First-principles data

formula	system	theory	remark	Marcus hole-capture barrier, q = +3 [eV]
monoclinic HfO₂	Hfᵢ, net spin moment: 0 μB for charge +4, 1 μB for charge +3	DD-r2SCAN	an unsure charge correction; the host also self-traps holes; such barriers missed their lab check, and real ones can be far lower	2.21